First-principles data

| Compound | Symmetry | Method | Plasma frequency ω_p [eV] | Root-mean-square Fermi velocity [×10⁵ m/s] | ρλ [×10⁻¹⁶ Ω m²] | Minimum plasma frequency [eV] | Maximum plasma frequency [eV] | ρ_0λ along the best axis [×10⁻¹⁶ Ω m²] |
|---|---|---|---|---|---|---|---|---|
| Ag2Al2LaMg | P-3m1 | r²SCAN | 4.59 | 5.43 | 13.7 | 3.56 | 5.02 | 12.0 |
| CuLaSn2 | Cmcm | r²SCAN | 2.98 | 5.62 | 35.0 | 2.11 | 3.36 | 29.3 |
| Al4Ca2CuPt | Amm2 | r²SCAN | 4.58 | 6.40 | 16.1 | 3.94 | 5.17 | 13.8 |
| AuBa4Mg3 | P4/mmm | r²SCAN | 3.74 | 4.71 | 17.5 | 3.55 | 3.83 | 16.4 |
| SrGe | Cmcm | r²SCAN | 2.14 | 3.73 | 43.4 | 1.43 | 2.64 | 32.3 |
| La2Ni12P7 | P-6 | r²SCAN | 2.08 | 2.27 | 28.0 | 1.40 | 3.00 | 13.9 |
| Bi4Ca2MgZn | I-4m2 | r2SCAN+rVV10 | 4.07 | 9.37 | 37.4 | 0.77 | 4.95 | 26.7 |
| Sc6CP2 | P21/c | r²SCAN | 1.38 | 1.65 | 47.1 | 1.21 | 1.47 | 38.9 |
| Ag7CuZn4 | P-1 | r²SCAN | 7.57 | 11.7 | 10.5 | 7.07 | 7.93 | 9.40 |
| V3Mo7 | C2/m | r²SCAN | 6.59 | 7.16 | 8.60 | 6.47 | 6.73 | 8.22 |
| La8Sb5Sn | I-4 | r2SCAN+rVV10 | 1.99 | 2.21 | 28.4 | 1.99 | 2.00 | 28.4 |
| HfZr2Ni4P4 | Pm | r²SCAN | 1.24 | 1.99 | 71.6 | 1.08 | 1.38 | 64.3 |
| Hf3Ir2Zn | P4/mmm | r²SCAN | 4.86 | 5.30 | 11.6 | 3.04 | 5.55 | 9.09 |
| Au4Sr3Zn4 | Immm | r²SCAN | 4.56 | 6.14 | 15.6 | 4.26 | 5.02 | 12.9 |
| NbPd2Ru | P4/mmm | r²SCAN | 4.61 | 3.74 | 10.2 | 3.98 | 5.66 | 6.28 |
| Ca2CoGe2 | C2/m | r²SCAN | 1.44 | 2.23 | 57.9 | 1.02 | 1.68 | 44.3 |
| Mn2Ta3W | P4/mmm | r²SCAN | 4.93 | 4.37 | 10.8 | 4.19 | 5.26 | 9.59 |
| Al3Ge2Hf3Ru | P-62m | r²SCAN | 3.09 | 3.54 | 21.5 | 3.03 | 3.12 | 17.2 |
| Co2Fe | Cmmm | r²SCAN | 7.10 | 5.65 | 7.25 | 6.81 | 7.32 | 6.41 |
| ScZrZn3 | Cmcm | r²SCAN | 3.28 | 3.08 | 15.9 | 1.83 | 4.43 | 9.90 |
| SbTeY2 | R3m | r2SCAN+rVV10 | 2.92 | 3.76 | 23.3 | 1.67 | 3.37 | 18.0 |
| Ge2Hf2PdZn | Pmc2_1 | r²SCAN | 2.62 | 2.65 | 20.5 | 2.46 | 2.81 | 18.0 |
| Sr2PdCuIn4 | Amm2 | r²SCAN | 4.21 | 6.51 | 19.5 | 3.79 | 4.45 | 17.3 |
| CuScZr2 | I4/mmm | r²SCAN | 3.10 | 2.71 | 15.3 | 2.82 | 3.22 | 14.1 |